DFT results

With GGA-PBEsol, we obtain for half-Heusler FeSbTa (space group F-43m) a lowest zone-centre optic mode frequency (negative when imaginary) of 184.7 1/cm.
Calculations on H2O6Sb2Ti (space group P-3m1) with MACE-MPA-0+D3(BJ) (machine-learned potential) yield a lowest zone-centre optic mode frequency (negative when imaginary) of -122.7 1/cm.
Calculations on hcp Cu (-1% (0001) biaxial strain) with PET-OMAD-S (machine-learned potential) yield a lowest zone-centre optic mode frequency (negative when imaginary) of 101.7 1/cm.
With rSCAN, we obtain for tetragonal C2Sr (space group I4/mmm) a lowest zone-centre optic mode frequency (negative when imaginary) of 197.9 1/cm.